Calculations on tetragonal Mg2Ga5 (I4/mmm, No. 139) (geometry optimized at the r²SCAN level) with LAK yield a Sharvin conductance per unit area through the (001) plane of 0.286 ×10¹⁵ S/m², a Sharvin conductance per unit area through the (100) plane of 0.422 ×10¹⁵ S/m², a Sharvin conductance per unit area through the (110) plane of 0.413 ×10¹⁵ S/m², a Sharvin conductance per unit area through the (101) plane of 0.349 ×10¹⁵ S/m² and a Sharvin conductance per unit area through the (111) plane of 0.370 ×10¹⁵ S/m².
Calculations on the reaction Ru(EtCp)2 → C14H17Ru* + H* (by C-H scission; Ru(EtCp)2 = bis(ethylcyclopentadienyl)ruthenium) at a full inhibitor layer of iodoethane (bound by EtI → C2H5* + I*; 2.7 per nm²) on pristine Cu(111) (cell footprint 1.48 nm², gas pressure set to 10 Pa) with transition-state theory on rev-vdW-DF2//r²SCAN+rVV10 (remark: not checked against measurements; with estimated vibrations) yield an Arrhenius activation energy referenced to the adsorbed state at 250 °C of 1.70 eV, a lg(k/s⁻¹) for the reaction starting from the adsorbed state, 250 °C of -2.5, a log kb (base 10, backward reaction, s⁻¹) at 250 °C of 10.5 and a log10 of the reaction probability per impingement at T = 250 °C of -15.6.
Calculations on the reaction Ni(acac)* → Ni* + acac* on Al/Ni-terminated NiAl(110) precovered with 6.4 O per nm² (0.94 nm² cell, acac: acetylacetonate) with harmonic transition-state theory on rev-vdW-DF2 (remark: this method missed its lab check on clean surfaces' barriers; the surface itself rearranges; the saddle has no imaginary mode on a rigid slab; the search may have missed a lower arrangement of the layer) yield a base-10 logarithm of the forward reaction rate constant in s⁻¹ at 200 °C of 5.7, a base-10 logarithm of the forward reaction rate constant in s⁻¹ at 300 °C of 6.9 and a base-10 logarithm of the forward reaction rate constant in s⁻¹ at 400 °C of 7.7.
Calculations on an O atom (neighbours Ga at 1.80 Å (which has 4 O), Ga at 1.83 Å (4 O), Ga at 2.34 Å (5 O); 2.99 Å from the defect) at an O vacancy (charge +2; the missing O was bonded to 1 Ga and 2 Zn; nearest metals Zn at 2.4 Å, Zn at 2.6 Å, Ga at 2.8 Å, Ga at 3.4 Å and Ga at 3.4 Å) in amorphous In-Ga-Zn-O (In:Ga:Zn = 1:3:2) (broadening of 1 eV, energy axis shifted so the ZnO peak matches experiment) with r²SCAN with a full core hole (remark: such values missed their lab check; a learned potential made the glass) yield an O K-edge absorption onset at a cross section of 0.25 Mb of 531.79 eV, an O K-edge XAS intensity-weighted average energy (IWAE, 528–548 eV) of 538.78 eV, an O K-edge XAS peak position (1st of 4 peaks) of 533.4 eV, an O K-edge XAS peak position (peak 2 of 4) of 537.0 eV, an energy position of peak 3 of 4 in the O K-edge absorption spectrum of 539.0 eV and an energy of the 4th of 4 peaks in the oxygen K-edge X-ray absorption spectrum of 544.8 eV.
Calculations on the reaction Al(iPr-amd)Cl* → Al(iPr-amd)* + Cl* on Al-terminated θ-CuAl2(001) (iPr-amd: N,N'-diisopropylacetamidinate) with harmonic transition-state theory on r²SCAN+rVV10//rev-vdW-DF2 (remark: the same calculation in rev-vdW-DF2 missed its lab check on barriers) yield a base-10 logarithm of the forward reaction rate constant in s⁻¹ at 200 °C of 9.4, a base-10 logarithm of the forward reaction rate constant in s⁻¹ at 300 °C of 10.6, a base-10 logarithm of the forward reaction rate constant in s⁻¹ at 400 °C of 11.3 and a common logarithm of the rate constant of the back reaction in s⁻¹ per site, at 300 °C and unit coverages of 12.3.
With DD-RSH-CAM, we obtain for substitutional P on the Sb site in rhombohedral Sb2Te3 (R-3m, No. 166) (remark: this method missed its lab check) a sole stable charge state of 0.00 e.
Calculations on MoCp adsorbed on Si-terminated tetragonal MoSi2(112) with rev-vdW-DF2 yield a shortest interfacial Mo–Si bond, adsorbate Mo to surface Si of 2.53 Å, a shortest bond from adsorbate Mo to surface Mo of 3.27 Å, a longest Mo-C bond length in the adsorbate of 2.33 Å and a C–C bond length in the adsorbate of 1.43 Å.
Calculations on ion-pair production in the gas phase (e + CF2BrCF2Br → CF2BrCFBr⁺ + F⁻ + e) (parent molecule: 1,2-dibromotetrafluoroethane) with ωB97M-V//ωB97X-D3(BJ) (remark: not checked against measurements) yield a thermochemical threshold at 0 K of 10.01 eV.